First-principles data

r²SCAN+rVV10 predicts that an isolated slab with 8 metal-atom layers built from bulk ferroelectric Pca21 HfO2 in the (101) orientation (polar axis c, with 1 × (NH2⁻ added on the positive face and H⁺ added on the negative face) per 36 Å² cell) (remark: not checked against measurements) has a σ_surf along the 5.01 Å cell vector (tension-positive convention) of 0.12 N/m, a surface stress τ transverse to the 5.01 Å unit-cell edge (τ > 0 tensile) of 5.16 N/m and an absolute shear surface stress along the 5.01 Å lattice vector of 1.20 N/m.